1. Ca2HgC3N6 (space group C2/m, no. 12): DFT (r2SCAN) mean electron effective mass 1.33 m_e
2. C3H8ClNO4 (space group P21/c, no. 14), at 3 GPa: PBEsol+D3(BJ) mean electron effective mass 1.28 m_e
3. body-centered tetragonal boron nitride: DFT-PBEsol mean electron effective mass 0.43 m_e
4. YOI (space group R-3m), +1.2% biaxial strain in the (0001) plane: rev-vdW-DF2 mean electron effective mass 1.28 m_e
5. InGa2BAs4 (space group P-4m2, no. 115): DFT (r2SCAN) mean electron effective mass 0.07 m_e
6. fluorosilane (space group P21/c, no. 14): rVV10 mean electron effective mass 0.80 m_e
7. AuGaOS (space group P21/c, no. 14): DFT-PBEsol mean electron effective mass 0.65 m_e
8. CsScS2 (space group P63/mmc, no. 194): DFT-PBEsol mean electron effective mass 0.52 m_e
9. β-Si3N4 (space group P63/m): r2SCAN+rVV10 mean electron effective mass 0.49 m_e; vs experiment: Si3N4 (amorphous): electron mass 0.5 m_e (film, approximate value)
10. C22H12S2 (space group P21, no. 4), [010]–[100] shear strain: +3%: SCC-DFTB+LJ (tight binding) (remark: doubtful: the cells may differ in a second way, such as a distortion that only some of them made, so their differences needn't come from the stated change) mean electron effective mass 6.17 m_e
11. H2InCl5 (space group P1), on the lattice of H2GaCl5: r2SCAN+D3(BJ) mean electron effective mass 0.77 m_e
12. silica (space group P21, no. 4): DFT (LDA) mean electron effective mass 0.66 m_e; vs experiment: SiO2 (amorphous): electron mass 0.5 m_e (film, tunnelling effective mass, thermally grown thin oxide, Fowler-Nordheim tunnelling)
13. zinc-blende beryllium sulfide, ε_biax = +1.5% in the (111) plane: hybrid DFT (HSE06) mean electron effective mass 0.36 m_e
14. PbMg7S6Se2 (space group P3m1), on the lattice of CdMg7S6Se2: DFT-PBEsol mean electron effective mass 1.25 m_e
15. γ-MgH2 (space group Pbcn), +1.6% uniaxial strain along [010]: r2SCAN+D4 mean electron effective mass 0.53 m_e
16. HfSn3O8 (space group C222): LAK mean electron effective mass 0.34 m_e
17. K2NaNF6 (space group Fm-3m, no. 225): AK13 mean electron effective mass 2.83 m_e
18. Cd6S2Se3Te (space group Pm, no. 6), uniaxial strain ε = +1.6% along [001]: DFT-PBEsol (remark: doubtful: the gap is so narrow that the bands may be inverted) mean electron effective mass 0.06 m_e
19. magnesium metagermanate (space group P21/m, no. 11), at 2 GPa: r2SCAN+D3(BJ) mean electron effective mass 0.38 m_e
20. CaBi2HfO6 (space group R3, no. 146): mBJ mean electron effective mass 0.86 m_e
21. Li2GeSe3 (space group Imm2, no. 44): DFT-PBEsol mean electron effective mass 0.33 m_e
22. C6Cl2N2S4 (space group P21/c, no. 14), ε_biax = -1.2% in the (001) plane: rVV10 mean electron effective mass 1.34 m_e
23. Hg2MgZnSe4 (space group Aem2, no. 39): DFT-PBEsol (remark: doubtful: the gap is so narrow that the bands may be inverted) mean electron effective mass 0.03 m_e
24. GaAlSb2 (space group P3m1): DFT-PBEsol (remark: doubtful: the gap is so narrow that the bands may be inverted) mean electron effective mass 0.07 m_e